Relaxed structures from a DFT study of interstitial O near the interface of HfO2/SiO2 on Si(001)

They can include metastable forms and reference structures, such as a clean host or a free molecule. Learned potentials proposed many of the starting structures, and made any amorphous part.

A periodic cell (H4Hf33O131Si122, charge -2), relaxed in r2SCAN:
290
Lattice="10.8885 0 0 0 10.8885 0 1.0762 -0.3654 37.9438" pbc="T T T"
O 2.902 2.724 0.163
O 8.366 8.107 0.203
Si 9.503 9.271 0.235
Si 4.076 3.858 0.277
Si 2.049 7.051 0.349
Si 1.636 1.73 0.426
Si 4.16 9.385 0.414
Si 7.238 6.973 0.49
Si 7.553 1.796 0.551
Si 9.234 3.577 0.601
Si 0.296 8.157 1.521
Si 2.883 0.05 1.611
Si 5.729 2.789 1.645
Si 8.539 0.023 1.7
Si 3.077 5.47 1.706
Si 8.359 5.386 1.787
Si 5.688 8.201 1.75
Si 0.152 2.769 1.862
Si 4.335 1.378 2.97
Si 9.846 6.798 2.982
Si 1.588 9.527 2.993
Si 7.099 9.577 3.045
Si 1.623 4.161 3.069
Si 4.397 6.801 3.125
Si 9.838 1.291 3.193
Si 6.987 4.103 3.157
Si 5.697 0.032 4.383
Si 2.996 2.74 4.373
Si 8.411 2.707 4.443
Si 0.278 5.497 4.434
Si 2.974 8.189 4.387
Si 8.473 8.169 4.365
Si 5.709 5.468 4.532
Si 0.322 10.837 4.491
Si 1.678 1.371 5.787
Si 7.05 1.361 5.79
Si 4.323 4.077 5.805
Si 9.805 4.093 5.773
Si 1.637 6.843 5.787
Si 7.13 6.835 5.802
Si 4.356 9.542 5.763
Si 9.807 9.495 5.798
Si 8.438 -0.004 7.12
Si 0.291 2.732 7.132
Si 2.986 5.469 7.139
Si 5.74 8.193 7.139
Si 3.028 0.02 7.163
Si 5.711 2.731 7.151
Si 8.47 5.452 7.167
Si 0.281 8.159 7.172
Si 4.392 1.376 8.538
Si 9.798 1.363 8.479
Si 1.643 4.112 8.501
Si 7.086 4.08 8.508
Si 4.38 6.803 8.494
Si 1.653 9.527 8.506
Si 7.11 9.541 8.515
Si 9.824 6.805 8.551
Si 11.141 -0.015 9.832
Si 5.784 0.024 9.882
Si 8.439 2.708 9.868
Si 3.035 2.783 9.855
Si 0.294 5.438 9.9
Si 5.741 5.448 9.871
Si 3.042 8.175 9.86
Si 8.451 8.175 9.899
Si 1.639 1.378 11.095
Si 9.78 4.077 11.224
Si 1.679 6.818 11.226
Si 4.453 9.521 11.207
Si 7.122 1.356 11.306
Si 4.416 4.102 11.282
Si 7.086 6.801 11.253
Si 9.794 9.551 11.277
Si 3.062 0.073 12.398
Si 11.141 2.64 12.479
Si 8.434 5.441 12.616
Si 3.069 5.514 12.613
Si 11.21 8.19 12.574
Si 8.434 -0.027 12.732
Si 5.783 2.735 12.676
Si 5.784 8.177 12.659
Si 1.649 4.027 13.716
Si 1.769 9.61 13.756
Si 4.383 1.291 13.915
Si 9.848 6.835 13.926
Si 9.851 1.343 14.008
Si 7.135 4.077 14.083
Si 4.359 6.906 14.071
Si 7.118 9.476 14.189
Si 11.066 5.208 15.045
Si 2.752 2.501 15.072
Si 0.652 0.189 15.177
Si 3.383 8.771 15.231
Si 5.975 5.74 15.313
Si 5.2 10.399 15.252
Si 8.819 2.952 15.378
Si 8.377 7.835 15.502
O 1.679 1.388 15.604
O 9.929 4.153 15.565
O 7.173 6.769 15.732
H 1 5.827 16.106
O 3.271 3.284 16.384
H 5.46 -0.031 16.645
O 11.305 10.232 16.56
O 8.356 2.24 16.716
O 5.272 5.369 16.724
O 2.597 8.654 16.691
O 9.04 8.037 16.992
Si 1.392 9.368 17.55
O 6.999 3.832 17.944
O 10.298 5.894 17.932
Si 2.905 3.372 17.966
O 9.943 3.306 18.122
Si 5.654 4.647 18.124
O 1.557 4.244 18.167
Si 9.957 7.439 18.224
O 11.349 8.265 18.256
Si 8.295 2.857 18.405
O 2.74 1.884 18.54
O 4.261 3.965 18.618
Si 10.882 4.509 18.619
O 2.073 10.274 18.692
O 7.513 1.444 18.87
O 5.976 5.727 19.299
Si 2.114 0.783 19.523
O 9.204 7.59 19.671
O 0.597 1.261 19.863
O 8.523 3.408 20.015
O 6.653 10.088 19.986
Si 7.539 0.578 20.213
O 10.878 4.804 20.203
O 9.135 0.268 20.464
O 2.971 0.612 20.872
Si 6.116 5.389 20.863
Si 10.416 1.031 21.038
Si 9.232 7.879 21.275
Hf 5.858 8.852 21.283
O 5.132 4.198 21.381
Hf 9.49 4.322 21.471
O 7.584 5.183 21.498
O 7.045 1.204 21.631
O 5.789 6.773 21.606
O 3.108 5.812 21.654
O 10.151 9.056 21.73
O 10.066 2.375 21.943
O 7.724 8.286 21.861
O 3.947 8.396 21.889
O 2.731 3.171 22.145
O 1.413 7.753 22.13
Si 3.746 4.41 22.174
O 9.497 6.557 22.227
O 11.149 0.313 22.302
Si 2.89 7.256 22.346
O 5.348 10.294 22.578
Hf 3.051 1.057 22.798
O 11.132 4.663 23.098
Hf 11.496 9.294 23.146
Hf 7.448 6.525 23.18
O 2.512 10 23.342
Hf 6.501 0.891 23.506
O 4.805 1.983 23.568
O 1.545 1.837 23.8
O 3.723 4.635 23.832
Hf 10.374 1.61 23.916
O 6.304 4.97 23.866
O 8.325 1.993 24.007
O 8.711 4.825 23.978
O 3.223 7.242 24.021
Hf 1.726 3.867 24.14
O 5.777 7.615 24.065
Hf 4.368 9.195 24.116
Hf 10.314 6.05 24.478
O 10.542 -0.229 24.714
O 8.568 7.423 24.661
O 11.337 7.891 24.656
O 6.164 10.172 24.864
Hf 7.42 3.627 25.014
Hf 4.935 5.957 24.985
O 3.672 0.357 25.087
O 10.908 3.055 25.292
O 1.244 5.527 25.346
O 6.481 1.695 25.54
Hf 4.445 2.24 25.708
O 2.625 3.048 25.923
O 5.487 4.037 26.014
Hf 2.014 7.33 25.959
O 3.615 8.77 26.012
O 6.585 6.307 26.346
O 3.617 6.033 26.494
O 9.706 6.046 26.471
O 8.528 9.763 26.464
Hf 8.236 7.564 26.636
Hf 6.773 -0.209 26.707
Hf 10.443 10.413 26.751
O 1.384 0.773 26.864
O 7.906 3.773 26.924
O 1.216 9.145 26.858
Hf 2.966 10.486 26.884
O 9.846 1.436 27.071
Hf 0.874 2.713 27.134
O 4.59 0.96 27.377
O 6.368 8.898 27.541
Hf 6.424 4.936 27.894
O 9.925 7.986 27.923
O 1.777 6.87 28.034
O 7.183 1.152 28.185
O 10.318 3.933 28.172
O 2.151 3.822 28.326
Hf 8.798 2.521 28.357
O 4.806 3.722 28.544
Hf 3.289 5.502 28.468
O 7.993 6.165 28.507
Hf 9.927 5.908 28.591
O 5.132 6.441 28.835
Hf 11.65 8.536 28.94
O 2.728 9.691 28.851
O 10.551 10.342 28.872
Hf 5.514 1.886 29.193
O 0.87 1.887 29.378
O 7.217 3.474 29.415
Hf 5.698 8.374 29.359
O 5.321 10.515 29.69
O 3.648 1.513 29.927
O 10.942 6.983 30.083
Hf 2.31 3.004 30.185
O 9.201 1.867 30.261
O 2.809 5.168 30.378
O 7.315 8.241 30.355
Hf 3.505 10.366 30.515
Hf 10.832 0.507 30.562
O 9.478 4.61 30.783
O 4.349 8.488 30.899
O 0.906 9.374 30.868
O 5.808 2.472 31.255
Hf 7.875 3.248 31.368
O 1.88 0.855 31.638
O 1.029 3.686 31.68
Si 7.655 8.437 31.918
Si 10.537 4.488 31.973
O 3.487 3.426 32.053
O 7.028 4.929 32.093
Hf 11.107 7.872 32.083
O 9.117 7.886 32.202
O 9.84 0.091 32.278
O 2.345 7.231 32.263
O 7.405 9.982 32.318
Hf 2.465 5.203 32.439
Si 4.788 2.612 32.514
O 11.19 5.826 32.598
O 7.793 1.74 32.663
O 3.177 9.854 32.727
O 6.466 7.608 32.755
Si 8.372 0.265 32.918
O 4.191 1.157 32.941
Hf 4.016 7.969 32.932
Si 2.693 0.485 33.01
O 4.693 5.963 32.961
O 9.776 3.589 33.127
Si 6.342 5.957 33.093
O 5.409 3.322 33.854
O 11.173 8.702 33.908
O 1.891 0.783 34.352
O 2.397 5.21 34.42
O 7.165 5.858 34.513
O 8.242 0.073 34.551
Si 9.979 3.448 34.764
O 3.388 7.639 34.82
O 11.501 2.893 35.139
O 8.791 2.514 35.312
O 9.616 4.918 35.329
O 9.241 7.474 35.256
Si 10.745 8.139 35.34
O 3.475 2.548 35.374
Si 5.102 2.803 35.375
Si 2.425 6.468 35.426
O 6.192 1.58 35.544
Si 1.947 1.959 35.471
Si 8.463 6.071 35.474
Si 7.805 1.246 35.565
O 11.807 6.99 35.756
O 5.446 3.814 36.619
O 10.803 9.234 36.585
O 1.879 1.26 36.941
O 2.878 5.902 36.895
O 7.848 6.018 36.986
O 8.152 0.769 37.07
H 10.816 3.655 37.233
H 5.893 9.593 37.153
O 4.163 7.88 37.878

A periodic cell (H4Hf33O131Si122), relaxed in r2SCAN:
290
Lattice="10.8885 0 0 0 10.8885 0 1.0762 -0.3654 37.9438" pbc="T T T"
O 2.865 2.739 0.128
O 8.326 8.123 0.182
Si 9.471 9.278 0.248
Si 4.043 3.866 0.273
Si 1.603 1.743 0.404
Si 2.013 7.053 0.362
Si 4.113 9.391 0.393
Si 7.212 6.979 0.483
Si 7.523 1.807 0.551
Si 9.196 3.587 0.584
Si 0.253 8.157 1.523
Si 2.839 0.058 1.589
Si 5.687 2.791 1.632
Si 8.496 0.03 1.697
Si 3.041 5.472 1.707
Si 5.643 8.205 1.724
Si 0.113 2.776 1.837
Si 8.324 5.393 1.776
Si 4.284 1.385 2.952
Si 9.797 6.804 2.977
Si 1.543 9.54 2.975
Si 7.045 9.583 3.026
Si 6.94 4.114 3.135
Si 1.573 4.167 3.054
Si 4.356 6.814 3.111
Si 9.796 1.305 3.175
Si 8.416 8.175 4.347
Si 5.64 0.037 4.361
Si 2.942 2.745 4.354
Si 8.361 2.718 4.416
Si 0.226 5.501 4.42
Si 2.924 8.2 4.364
Si 0.271 -0.043 4.471
Si 5.66 5.475 4.512
Si 4.296 9.552 5.74
Si 1.62 1.379 5.767
Si 6.993 1.376 5.756
Si 4.266 4.088 5.779
Si 9.744 4.102 5.751
Si 7.071 6.844 5.783
Si 1.58 6.857 5.76
Si 9.748 9.507 5.772
Si 2.963 0.025 7.14
Si 8.374 0.012 7.083
Si 0.225 2.737 7.104
Si 5.649 2.736 7.118
Si 2.925 5.482 7.106
Si 8.406 5.459 7.142
Si 0.218 8.17 7.142
Si 5.672 8.199 7.111
Si 4.328 1.383 8.505
Si 9.73 1.371 8.45
Si 1.577 4.123 8.457
Si 7.012 4.091 8.476
Si 4.304 6.819 8.468
Si 9.757 6.818 8.515
Si 1.582 9.536 8.483
Si 7.037 9.563 8.468
Si 5.701 0.019 9.85
Si 11.069 -0.007 9.809
Si 8.36 2.712 9.828
Si 2.965 2.794 9.806
Si 5.659 5.458 9.835
Si 2.962 8.185 9.843
Si 8.378 8.204 9.839
Si 11.122 5.451 9.853
Si 1.581 1.39 11.052
Si 4.321 4.115 11.241
Si 9.711 4.092 11.156
Si 1.599 6.822 11.207
Si 6.994 6.854 11.176
Si 4.364 9.532 11.196
Si 9.715 9.551 11.243
Si 7.037 1.355 11.257
Si 2.979 0.094 12.391
Si 11.081 2.665 12.412
Si 8.374 5.514 12.486
Si 5.677 2.728 12.607
Si 2.982 5.517 12.6
Si 5.683 8.168 12.641
Si 11.118 8.187 12.553
Si 8.335 -0.036 12.681
Si 1.547 4.044 13.705
Si 1.679 9.607 13.731
Si 4.293 1.323 13.92
Si 9.798 1.333 13.899
Si 7.037 4.174 13.877
Si 9.734 6.838 13.905
Si 4.264 6.892 14.085
Si 7.006 9.482 14.15
Si 8.727 3.054 15.04
Si 10.955 5.215 15.04
Si 2.623 2.503 15.064
Si 0.551 0.17 15.151
Si 3.283 8.776 15.222
Si 5.099 10.407 15.231
Si 5.889 5.692 15.299
Si 8.225 7.832 15.454
O 1.571 1.367 15.595
O 9.847 4.117 15.62
O 7.05 6.743 15.767
H 0.832 5.847 16.139
O 7.991 2.367 16.309
O 3.042 3.283 16.424
O 11.177 10.228 16.547
H 5.37 -0.048 16.632
O 5.278 5.119 16.693
O 2.494 8.674 16.69
O 8.892 8.081 16.943
Si 1.255 9.341 17.528
Si 7.856 2.59 17.889
Si 2.54 3.355 17.96
O 1.025 3.981 18.027
O 9.959 5.864 17.966
O 6.407 3.262 18.179
Si 5.332 4.479 18.168
Si 9.767 7.463 18.173
O 11.218 8.181 18.174
O 9.193 3.376 18.415
O 7.746 1.088 18.476
O 2.528 1.885 18.606
O 3.8 4.154 18.641
Si 10.441 4.439 18.599
O 1.879 10.239 18.719
O 5.959 5.502 19.261
Si 1.921 0.741 19.557
O 9.019 7.718 19.619
Si 7.454 0.456 19.919
O 11.271 1.187 19.903
O 6.653 9.933 19.851
O 10.662 4.664 20.174
O 8.897 0.313 20.644
O 6.491 1.508 20.776
Si 6.381 5.19 20.796
O 2.78 0.604 20.912
Si 10.253 1.035 21.131
O 7.84 4.593 21.105
Si 9.232 7.993 21.208
Hf 6.022 8.795 21.32
O 5.28 4.182 21.458
O 6.359 6.681 21.473
O 10.403 8.971 21.525
O 3.277 5.803 21.665
Hf 9.718 4.475 21.834
O 4.158 8.294 21.919
O 7.22 1.775 22.01
O 10.018 2.443 21.972
O 7.887 8.564 22.034
O 9.366 6.6 22.092
O 1.564 7.728 22.147
O 2.842 3.184 22.185
Si 3.889 4.402 22.209
O 10.927 0.277 22.396
Si 3.027 7.222 22.379
O 5.514 10.315 22.585
Hf 3.121 1.082 22.803
O 11.295 4.845 23.146
Hf 0.69 9.255 23.118
Hf 7.586 6.644 23.307
O 2.578 9.993 23.292
Hf 6.556 0.883 23.678
O 1.566 1.836 23.737
O 4.86 1.978 23.653
O 6.464 5.039 23.823
O 3.825 4.642 23.864
Hf 10.42 1.545 24.027
O 8.855 4.869 23.954
O 5.888 7.637 24.018
O 8.417 1.963 24.146
O 3.348 7.238 24.053
Hf 4.44 9.222 24.127
Hf 1.835 3.856 24.184
O 11.455 7.847 24.649
Hf 10.42 6.053 24.729
O 8.71 7.455 24.783
O 10.657 10.599 24.778
Hf 7.494 3.635 25.022
Hf 5.04 5.956 24.988
O 6.153 10.13 24.991
O 3.681 0.36 25.089
O 10.997 3.108 25.282
O 1.372 5.507 25.468
O 6.546 1.679 25.616
Hf 4.511 2.221 25.776
O 2.693 3.037 25.917
O 5.578 4.035 25.929
Hf 2.146 7.335 26.012
O 3.703 8.783 26.023
O 6.688 6.284 26.332
O 3.752 6.044 26.515
O 8.575 9.783 26.54
O 9.784 6.012 26.61
Hf 8.286 7.594 26.786
Hf 10.498 10.421 26.816
Hf 6.778 10.626 26.835
O 1.441 0.786 26.879
O 7.986 3.77 26.915
O 1.266 9.125 26.882
Hf 3 10.478 26.912
O 9.912 1.462 27.044
Hf 0.925 2.725 27.174
O 4.671 0.879 27.388
O 6.497 8.783 27.595
Hf 6.494 4.92 27.893
O 9.962 7.963 28.023
O 1.925 6.906 28.077
O 7.261 1.135 28.233
O 10.377 3.925 28.214
O 2.231 3.794 28.336
Hf 8.864 2.506 28.389
O 4.894 3.645 28.429
Hf 3.354 5.48 28.493
O 8.012 6.18 28.549
Hf 9.944 5.868 28.753
O 5.209 6.37 28.864
O 2.756 9.714 28.88
O 10.607 10.343 28.898
Hf 0.824 8.521 28.99
Hf 5.587 1.888 29.221
O 0.914 1.877 29.366
O 7.285 3.485 29.412
Hf 5.758 8.302 29.418
O 5.401 10.462 29.659
O 3.724 1.505 29.921
O 11.053 6.948 30.121
Hf 2.35 2.971 30.216
O 9.27 1.897 30.284
O 2.905 5.116 30.388
O 7.375 8.184 30.395
Hf 3.599 10.355 30.526
Hf 10.891 0.501 30.602
O 9.525 4.679 30.745
O 4.39 8.461 30.905
O 0.916 9.37 30.9
O 5.838 2.518 31.246
Hf 7.918 3.259 31.401
O 1.935 0.866 31.617
O 1.044 3.699 31.658
Si 10.565 4.514 31.961
Si 7.702 8.408 31.961
O 3.488 3.385 32.086
O 7.062 4.944 32.079
Hf 11.156 7.875 32.148
O 9.164 7.853 32.228
O 9.867 0.103 32.288
O 2.384 7.219 32.27
O 7.449 9.961 32.311
Si 4.821 2.607 32.523
Hf 2.502 5.193 32.465
O 7.792 1.717 32.631
O 11.225 5.822 32.628
O 3.207 9.844 32.706
O 6.489 7.601 32.783
Si 8.391 0.256 32.924
O 4.255 1.123 32.898
Si 2.742 0.481 33
O 4.714 5.949 32.955
Hf 4.045 7.958 32.974
O 9.746 3.6 33.063
Si 6.363 5.944 33.103
O 5.437 3.325 33.851
O 11.196 8.727 33.936
O 1.919 0.78 34.321
O 2.422 5.203 34.426
O 8.242 0.072 34.547
O 7.178 5.834 34.513
Si 9.971 3.444 34.724
O 3.4 7.622 34.828
O 11.497 2.887 35.062
O 9.249 7.473 35.24
O 8.775 2.518 35.254
O 3.476 2.552 35.327
O 9.632 4.919 35.279
Si 1.947 1.965 35.439
Si 5.103 2.808 35.377
Si 2.426 6.455 35.447
Si 10.746 8.145 35.363
O 6.185 1.579 35.529
Si 8.479 6.065 35.471
Si 7.798 1.25 35.558
O 11.808 6.984 35.74
O 5.434 3.822 36.612
O 10.801 9.236 36.596
O 1.856 1.279 36.906
O 2.859 5.885 36.908
O 7.86 5.999 36.972
O 8.154 0.785 37.055
H 5.838 9.593 37.124
H 10.76 3.645 37.2
O 4.108 7.887 37.864

A periodic cell (H4Hf33O131Si122), relaxed in r2SCAN:
290
Lattice="10.8885 0 0 0 10.8885 0 1.0762 -0.3654 37.9438" pbc="T T T"
O 2.864 2.741 0.128
O 8.324 8.126 0.182
Si 9.47 9.28 0.248
Si 4.043 3.867 0.273
Si 1.602 1.744 0.405
Si 2.012 7.054 0.362
Si 4.111 9.393 0.393
Si 7.21 6.981 0.483
Si 7.522 1.809 0.551
Si 9.195 3.589 0.584
Si 0.252 8.158 1.523
Si 2.838 0.06 1.589
Si 5.686 2.792 1.633
Si 8.496 0.032 1.698
Si 3.04 5.474 1.707
Si 5.642 8.207 1.724
Si 0.112 2.778 1.838
Si 8.322 5.395 1.776
Si 4.282 1.387 2.952
Si 9.796 6.805 2.977
Si 1.541 9.541 2.976
Si 7.044 9.585 3.026
Si 6.939 4.115 3.135
Si 1.572 4.169 3.054
Si 4.354 6.815 3.111
Si 9.795 1.307 3.175
Si 8.414 8.177 4.347
Si 5.639 0.039 4.362
Si 2.94 2.747 4.355
Si 8.359 2.72 4.416
Si 0.225 5.503 4.42
Si 2.922 8.201 4.364
Si 0.269 -0.042 4.471
Si 5.659 5.476 4.512
Si 4.294 9.554 5.741
Si 1.618 1.381 5.767
Si 6.991 1.378 5.756
Si 4.265 4.09 5.779
Si 9.743 4.104 5.751
Si 7.069 6.846 5.783
Si 1.578 6.859 5.76
Si 9.746 9.509 5.772
Si 2.961 0.026 7.14
Si 8.372 0.014 7.084
Si 0.223 2.739 7.104
Si 5.647 2.738 7.119
Si 2.923 5.484 7.106
Si 8.404 5.46 7.142
Si 0.216 8.172 7.143
Si 5.67 8.201 7.111
Si 4.326 1.385 8.505
Si 9.728 1.372 8.45
Si 1.575 4.125 8.457
Si 7.01 4.093 8.476
Si 4.302 6.821 8.468
Si 9.755 6.82 8.516
Si 1.58 9.538 8.483
Si 7.035 9.565 8.468
Si 5.699 0.02 9.85
Si 11.067 -0.006 9.809
Si 8.358 2.714 9.828
Si 2.962 2.796 9.806
Si 5.656 5.459 9.835
Si 2.959 8.186 9.843
Si 8.376 8.206 9.839
Si 11.12 5.453 9.854
Si 1.578 1.392 11.052
Si 4.318 4.117 11.241
Si 9.709 4.093 11.156
Si 1.597 6.823 11.207
Si 6.991 6.855 11.176
Si 4.361 9.533 11.196
Si 9.713 9.552 11.243
Si 7.035 1.356 11.258
Si 2.976 0.096 12.391
Si 11.079 2.666 12.412
Si 8.372 5.515 12.486
Si 5.675 2.73 12.607
Si 2.98 5.518 12.6
Si 5.681 8.169 12.641
Si 11.116 8.188 12.554
Si 8.333 -0.035 12.681
Si 1.544 4.046 13.706
Si 1.676 9.608 13.731
Si 4.29 1.324 13.92
Si 9.796 1.335 13.9
Si 7.035 4.176 13.876
Si 9.732 6.839 13.906
Si 4.262 6.893 14.086
Si 7.003 9.483 14.151
Si 8.725 3.055 15.041
Si 10.952 5.217 15.041
Si 2.62 2.505 15.064
Si 0.549 0.172 15.151
Si 3.281 8.777 15.222
Si 5.097 10.408 15.231
Si 5.888 5.693 15.299
Si 8.223 7.833 15.455
O 1.568 1.368 15.595
O 9.845 4.119 15.62
O 7.047 6.745 15.767
H 0.829 5.848 16.14
O 7.987 2.37 16.309
O 3.041 3.284 16.424
O 11.175 10.229 16.547
H 5.368 -0.047 16.632
O 5.279 5.117 16.692
O 2.492 8.674 16.689
O 8.889 8.082 16.943
Si 1.253 9.341 17.527
Si 7.855 2.59 17.89
Si 2.538 3.356 17.96
O 1.024 3.982 18.027
O 9.957 5.865 17.966
O 6.406 3.261 18.183
Si 5.331 4.478 18.169
Si 9.765 7.463 18.173
O 11.216 8.182 18.174
O 9.192 3.376 18.415
O 7.747 1.088 18.476
O 2.527 1.886 18.605
O 3.798 4.155 18.641
Si 10.44 4.439 18.599
O 1.879 10.24 18.719
O 5.957 5.502 19.261
Si 1.92 0.741 19.556
O 9.017 7.718 19.619
Si 7.454 0.456 19.919
O 11.271 1.187 19.902
O 6.652 9.932 19.851
O 10.662 4.664 20.174
O 8.897 0.312 20.645
O 6.491 1.507 20.776
Si 6.381 5.19 20.796
O 2.779 0.605 20.912
Si 10.253 1.034 21.131
O 7.839 4.593 21.104
Si 9.231 7.993 21.208
Hf 6.021 8.795 21.319
O 5.28 4.182 21.457
O 6.358 6.681 21.473
O 10.403 8.971 21.525
O 3.277 5.803 21.664
Hf 9.718 4.475 21.834
O 4.157 8.294 21.919
O 7.221 1.775 22.01
O 10.018 2.443 21.972
O 7.886 8.564 22.034
O 9.365 6.6 22.092
O 1.563 7.728 22.146
O 2.842 3.184 22.184
Si 3.888 4.402 22.208
O 10.928 0.277 22.395
Si 3.026 7.222 22.379
O 5.514 10.314 22.585
Hf 3.12 1.082 22.802
O 11.294 4.845 23.146
Hf 0.69 9.255 23.117
Hf 7.585 6.644 23.307
O 2.578 9.993 23.291
Hf 6.555 0.883 23.677
O 1.566 1.837 23.737
O 4.86 1.978 23.652
O 6.464 5.039 23.823
O 3.825 4.642 23.863
Hf 10.42 1.545 24.026
O 8.855 4.869 23.954
O 5.888 7.636 24.018
O 8.416 1.963 24.145
O 3.348 7.238 24.052
Hf 4.439 9.222 24.127
Hf 1.835 3.856 24.183
O 11.454 7.847 24.649
Hf 10.42 6.053 24.729
O 8.71 7.455 24.782
O 10.657 10.599 24.777
Hf 7.494 3.635 25.022
Hf 5.04 5.956 24.988
O 6.154 10.13 24.99
O 3.681 0.359 25.088
O 10.997 3.108 25.282
O 1.371 5.506 25.467
O 6.545 1.679 25.615
Hf 4.51 2.221 25.775
O 2.692 3.037 25.916
O 5.577 4.035 25.928
Hf 2.146 7.335 26.012
O 3.703 8.783 26.022
O 6.688 6.284 26.332
O 3.752 6.043 26.514
O 8.575 9.782 26.54
O 9.784 6.011 26.609
Hf 8.286 7.593 26.785
Hf 10.498 10.42 26.815
Hf 6.778 10.625 26.834
O 1.441 0.786 26.878
O 7.986 3.769 26.914
O 1.266 9.124 26.882
Hf 3 10.477 26.912
O 9.912 1.462 27.043
Hf 0.925 2.725 27.173
O 4.671 0.88 27.387
O 6.497 8.783 27.594
Hf 6.494 4.919 27.893
O 9.961 7.963 28.023
O 1.925 6.906 28.076
O 7.26 1.134 28.232
O 10.377 3.925 28.214
O 2.231 3.794 28.335
Hf 8.864 2.505 28.389
O 4.894 3.645 28.429
Hf 3.354 5.48 28.493
O 8.012 6.179 28.548
Hf 9.944 5.867 28.752
O 5.209 6.37 28.863
O 2.756 9.714 28.879
O 10.607 10.342 28.897
Hf 0.824 8.521 28.989
Hf 5.587 1.888 29.22
O 0.914 1.877 29.366
O 7.285 3.484 29.412
Hf 5.759 8.302 29.418
O 5.401 10.462 29.659
O 3.724 1.504 29.92
O 11.053 6.947 30.121
Hf 2.35 2.971 30.216
O 9.27 1.897 30.284
O 2.906 5.115 30.388
O 7.375 8.184 30.395
Hf 3.599 10.355 30.526
Hf 10.892 0.5 30.602
O 9.526 4.679 30.745
O 4.39 8.461 30.904
O 0.916 9.369 30.899
O 5.839 2.518 31.246
Hf 7.918 3.258 31.401
O 1.936 0.864 31.617
O 1.045 3.698 31.658
Si 10.566 4.514 31.96
Si 7.702 8.408 31.96
O 3.489 3.385 32.086
O 7.063 4.943 32.078
Hf 11.156 7.875 32.148
O 9.165 7.853 32.228
O 9.868 0.103 32.288
O 2.384 7.219 32.27
O 7.449 9.96 32.312
Si 4.822 2.606 32.523
Hf 2.503 5.192 32.465
O 7.792 1.717 32.631
O 11.225 5.822 32.628
O 3.208 9.843 32.706
O 6.49 7.6 32.783
Si 8.392 0.256 32.924
O 4.256 1.123 32.898
Si 2.743 0.481 33
O 4.714 5.949 32.954
Hf 4.046 7.957 32.973
O 9.747 3.6 33.063
Si 6.364 5.943 33.103
O 5.437 3.325 33.851
O 11.196 8.727 33.935
O 1.92 0.78 34.322
O 2.422 5.203 34.427
O 8.242 0.072 34.547
O 7.179 5.834 34.513
Si 9.972 3.444 34.724
O 3.401 7.622 34.828
O 11.497 2.887 35.061
O 9.249 7.473 35.24
O 8.776 2.518 35.254
O 3.477 2.552 35.327
O 9.633 4.919 35.28
Si 1.947 1.965 35.439
Si 5.104 2.808 35.377
Si 2.427 6.455 35.447
Si 10.747 8.145 35.363
O 6.186 1.579 35.529
Si 8.48 6.065 35.471
Si 7.799 1.25 35.558
O 11.809 6.985 35.74
O 5.434 3.823 36.612
O 10.801 9.237 36.596
O 1.856 1.28 36.906
O 2.86 5.886 36.908
O 7.861 6 36.972
O 8.154 0.786 37.055
H 5.835 9.596 37.124
H 10.761 3.646 37.2
O 4.106 7.889 37.865
